Calculated properties

| formula | symmetry | system | functional | remark | result | lab value |
|---|---|---|---|---|---|---|
| ZnLaSbO | P4/nmm | substitutional S impurity at the O site, 1-in-8 replacement | DFT (PBE) | - | computed energy of the lowest unoccupied state relative to the highest occupied state 0.000 eV | - |
| SnTiSr2O6 | I4/m | neutral O vacancy (6-fold site), 30 atoms per supercell | DFT (PBEsol) | - | computed largest gap near EF 1.648 eV; computed energy of the lowest unoccupied state relative to the highest occupied state 1.648 eV | - |
| NbTi2N3 | I4/mmm | (001) slab, 6.5 Å thick layer | DFT (PBE) | - | DOS near EF (about ±0.2 eV) 0.359 states/eV per atom | - |
| Al3AuLa | I4mm | substitutional Pt impurity at the Au site, 1-in-5 replacement | DFT (PBE) | - | DOS near EF (about ±0.4 eV) 0.329 states/eV per atom | - |
| AlBN2 | P3m1 | neutral Al vacancy, under -1% of biaxial strain in the (0001) plane, 36-atom cell | DFT (PBEsol) | - | mean outward relaxation of the nearest neighbours around the defect -0.004 Å; greatest distance moved by any host atom 0.170 Å | - |
| As2S3 | C2/m | substitutional C impurity at the As site (6-fold site), 1-in-12 replacement | r2SCAN+D3(BJ) | - | unit cell dimension a 13.08 Å; unit cell dimension b 3.588 Å; c-axis length 9.309 Å; ⟨d⟩ from the doped site to its 6 NNs 2.411 Å; ΔV_atom/V_atom -0.083 % | - |
| Sr4Sb4Bi3P | I4mm | - | DFT (PBEsol) | doubtful: the cell and its end members may not have kept one structure | mixing energy relative to SrSbP and SrSbBi in the P4/nmm structure 28.39 meV atom⁻¹ | - |
| AlYO3 | R-3c | (11-20) slab, 8.0 Å thick layer | BLYP | doubtful: it includes the strain energy of another functional's geometry | surface energy γ 1.08 J/m2 | - |
| cubic GeTe | Fm-3m | - | r2SCAN meta-GGA | - | DOS near EF (about ±0.4 eV) 0.140 states/eV per atom | - |
| Bi6Te6Se2S | - | sheet | HSE06 hybrid DFT | - | IP 5.96 eV | - |
| NiW | P4/mmm | (110) slab, 7.5 Å thick layer | DFT (PBEsol) | - | vacuum work function 4.50 eV | - |
| CdPbSTe | R3m | (11-20) surface, 6.3 Å film | HSE06@PBE | - | computed VBM–CBM gap 2.50 eV | - |
| GaSe | P-6m2 | isolated sheet, 3-layer stack | DFT-LDA | - | CBM depth below vacuum 4.47 eV | GaSe (phase not stated): electron affinity = 3.35 eV |
| BaSb2O6 | P-31m | (11-20) slab, 5.4 Å thick layer | DFT (PBE) | - | average nearest-neighbor distance 2.002 Å; height difference between the highest and lowest nuclei in the film 4.419 Å; separation of the closest pair of atoms 1.862 Å | - |
| PtS2 | - | isolated sheet | DFT (PBEsol) | - | IP 6.33 eV | - |
| W3Se4S2 | - | sheet | SCAN | doubtful: the cell and its end members may not have kept one structure | alloy formation energy referenced to the corresponding WS2 and WSe2 sheets -1.501 meV atom⁻¹ | - |
| ordered Ge0.75Si0.25 | Cm | neutral Si-on-Ge antisite defect (site 8 of 9), 36 atoms per supercell | DFT (PBE) | - | mean outward relaxation of the nearest neighbours around the defect -0.045 Å; greatest distance moved by any host atom 0.048 Å | - |
| ilmenite-type MnSnO3 | R-3 | neutral Mn vacancy, 40-atom cell | r2SCAN meta-GGA | - | mean outward relaxation of the nearest neighbours around the defect 0.146 Å; greatest distance moved by any host atom 0.224 Å | - |
| WSSe | - | neutral Se vacancy in a sheet, -1% equibiaxial in-plane strain on a 36-atom cell, with the pure elements as reservoirs | PET-MAD-S 1.6 (machine-learned potential) | - | formation energy E_f 2.41 eV | - |
| YNi2B2C | I4/mmm | (100) surface, 3.5 Å film | r2SCAN meta-GGA | - | vacuum work function 4.37 eV | - |
| α-quartz GeO2 | - | (0001) slab, 7.6 Å thick layer | PBE0@PBE | - | IP 9.98 eV | - |
| TaMoS2Se2 | P-6m2 | neutral Se-on-S antisite defect, 24 atoms per supercell | PBE+D3(BJ) | - | mean outward relaxation of the nearest neighbours around the defect 0.054 Å; greatest distance moved by any host atom 0.056 Å | - |
| HfZrC2 | R-3m | neutral Hf-on-Zr antisite, 28-atom cell, from the pure elements | PET-OMat-S (machine-learned potential) | - | formation energy E_f -0.17 eV | - |
| ordered WSe1.5S0.5 | Cm | isolated sheet, 2-layer stack | DFT-LDA | doubtful | CBM depth below vacuum 4.01 eV | - |
| Cs3KCl4 | Im-3m | - | r2SCAN meta-GGA | doubtful: the cell and its end members may not have kept one structure | mixing energy relative to CsCl and KCl in the Pm-3m structure 25.89 meV atom⁻¹ | - |
| rock-salt MgS | Fm-3m | neutral S vacancy, 32-atom cell, Mg-rich | revTPSS | doubtful: it includes the strain energy of another functional's geometry | formation energy E_f 1.31 eV | - |
| ZrBaPI | R3m | - | DFT (PBE) | doubtful: it includes the strain energy of another functional's geometry | ΔEf -1.09 eV atom⁻¹ | - |
| NiLaSi | I4_1md | (100) slab, 6.3 Å thick layer | r2SCAN meta-GGA | - | DOS near EF (about ±0.2 eV) 0.764 states/eV per atom | - |
| AlAgCo | P3m1 | (11-20) slab, 4.2 Å thick layer | DFT (PBEsol) | - | DOS near EF (about ±0.2 eV) 0.948 states/eV per atom; electron spin polarization in an energy window around EF -36.24 %; largest local spin magnetic moment μ_spin 1.687 μB | - |
| Mo4Se5STe2 | - | isolated sheet | RPBE | doubtful: it includes the strain energy of another functional's geometry | alloy formation energy referenced to the corresponding Mo2S3Te and Mo2Se3Te sheets 1.312 meV atom⁻¹ | - |
| Ge5Si7 | R3 | substitutional Sn impurity at the Ge site (site 5 of 5), 1-in-10 replacement | PET-OMat-S (machine-learned potential) | - | energy of substitution 0.42 eV | - |
| B11 AgZr | - | - | r2SCAN meta-GGA | - | DOS near EF (about ±0.2 eV) 0.543 states/eV per atom; average vF 5.052 10⁵ m/s | - |